First-principles data

rhombohedral CGeSi3 [R3m]
functional: r²SCAN
density of states within about 0.2 eV of the Fermi energy: 0.092 states/eV per atom